{"formula": "cadmium mercury zinc sulfide (Cd2Hg3Zn3S8)", "sg": "P-4", "case": "point defect Al_Zn (site 1 of 2), site fraction 1/6", "xc": "SevenNet-l3i5 (machine-learned potential)", "energy of substitution [eV]": -0.82}
{"formula": "vanadium tungsten nitride (VWN2)", "sg": "P3m1", "case": "point defect Mn_V (site 3 of 3), site fraction 1/12", "xc": "r2SCAN+rVV10", "remark": "doubtful: it includes the strain energy of another functional's geometry", "energy of substitution [eV]": 1.70}
{"formula": "zinc titanium niobium oxide (ZnTiNb2O8)", "sg": "P2", "case": "point defect In_Zn, site fraction 1/4", "xc": "PET-OMat-S (machine-learned potential)", "energy of substitution [eV]": -0.37}
{"formula": "intermetallic TiNbCo4Ag2", "sg": "P-4m2", "case": "point defect W_Nb, site fraction 1/4", "xc": "r²SCAN", "remark": "doubtful", "energy of substitution [eV]": 1.15}
{"formula": "zircon-type bismuth orthovanadate", "case": "point defect S_O, site fraction 1/24", "xc": "r2SCAN+D3(BJ)-ATM", "energy of substitution [eV]": 3.13}
{"formula": "RuPS", "sg": "P21/c", "case": "Te substituting for S, 1 in 12", "xc": "LDA", "remark": "doubtful: it includes the strain energy of another functional's geometry", "energy of substitution [eV]": 1.97}
{"formula": "chalcopyrite magnesium silicon diphosphide", "sg": "I-42d", "case": "point defect Zr_Mg, site fraction 1/10", "xc": "PBEsol", "energy of substitution [eV]": 1.37}
{"formula": "Mo2SSe3", "sg": "Pmm2", "case": "point defect Fe_Mo (site 3 of 4), site fraction 1/8", "xc": "rVV10", "energy of substitution [eV]": 2.32}
{"formula": "Ge3Si2", "sg": "Imm2", "case": "point defect Sn_Si (site 2 of 4), site fraction 1/20", "xc": "LDA", "remark": "doubtful: it includes the strain energy of another functional's geometry", "energy of substitution [eV]": 0.24}
{"formula": "indium gallium aluminum nitride (InGa4Al3N8)", "sg": "Pm", "case": "point defect O_N (site 3 of 8), site fraction 1/16", "xc": "MS-PBEl", "remark": "doubtful: it includes the strain energy of another functional's geometry", "energy of substitution [eV]": -0.94}
{"formula": "lanthanum nickel aluminum germanide (La2NiAl4Ge2)", "sg": "I4/mmm", "case": "point defect Sr_La, site fraction 1/8", "xc": "optPBE-vdW", "remark": "doubtful: it includes the strain energy of another functional's geometry", "energy of substitution [eV]": 0.61}
{"formula": "intermetallic Sc4ZrRh5", "sg": "P4/mmm", "case": "point defect Hf_Zr, site fraction 1/4", "xc": "r²SCAN", "energy of substitution [eV]": -0.24}